First-principles data

Q: What does DFT (r2SCAN) give for BaLa4In5 [P4/mmm]?
A: The ρλ along the worst axis is 63.5 ×10⁻¹⁶ Ω m².

Q: What does DFT (r2SCAN) give for Ag3Y3La2 [No. 71]?
A: The average QTAIM charge of La is 0.20 e, the average QTAIM charge of Y is 1.47 e and the average QTAIM charge of Ag is -1.61 e.